DFT results

At the BLYP level, the (100) surface of LaAgZn2 (Pnma) (10.5 Å film) shows an electron work function of 2.3 eV. At the SevenNet-0 (machine-learned potential) level, a neutral sodium self-interstitial in Na₂O₁₀Te₂U (No. 12) (30-atom supercell, referenced to the pure elements) shows a ΔE_f of -2.8 eV. At the MACE-MPA-0 (machine-learned potential) level, the (010) BBr₃Cl₂Sc₄ surface (No. 12) (thickness t = 7.2 Å) shows a specific surface energy of 0.7 J/m². According to LDA, a sheet of In2SeS has an E_vac − E_CBM of 4.9 eV. According to r2SCAN, FeO₆Sc₂Sr (No. 148) has a density of states N(E) averaged over approximately E_F ± 0.4 eV of 0.276 states/eV per atom, an electron spin polarization in an energy window around E_F of 99.74 % and a largest local magnetic moment (spin contribution) of 3.425 Bohr magnetons. At the HSE06 level, nitrogen on the oxygen site (2-fold site) in As₂CaGa₂O₇ (No. 155) (substitution level 1/21) shows a cell parameter a of 5.178 Å, a length of lattice vector c of 23.88 Å, an average bond length at the dopant site (2 nearest neighbors) of 1.845 Å and a relative change in mean atomic volume of 0.520 %. According to WC, CoFe₈Ni₂Pt₅ (No. 2) (far configuration) has a density of states N(E) averaged over approximately E_F ± 0.4 eV of 0.810 states/eV per atom, an electron spin polarization in an energy window around E_F of -49.38 %, a total spin magnetic moment of the cell of 55.65 Bohr magnetons and a largest local magnetic moment (spin contribution) of 2.939 Bohr magnetons. At the r2SCAN+D3(BJ) level, Zr4NbPd3 (P4/mmm) shows a calculated band gap of 0.0 eV. According to r2SCAN, BaPtSr (No. 156) has a density of states N(E) averaged over approximately E_F ± 0.4 eV of 0.468 states/eV per atom. At the r2SCAN level, C substituting for N (site 3 of 4) in Y3Sc4N7 (Immm) (1 in 14) shows a calculated energy separation between the highest filled and lowest empty states of 0.000 eV. According to r2SCAN, zinc on the gallium site (site 2 of 5) in As₃Ga₅In₂P₄ (No. 8) (substitution level 1/10) has a cell parameter a of 17.65 Å, a b lattice parameter of 3.947 Å, a length of lattice vector c of 9.843 Å, an average bond length at the dopant site (4 nearest neighbors) of 2.407 Å and a relative change in mean atomic volume of -0.354 %. At the PET-OMAD-S (machine-learned potential) level, Tl4InI5 (Immm) shows an E_f of -0.7 eV per atom.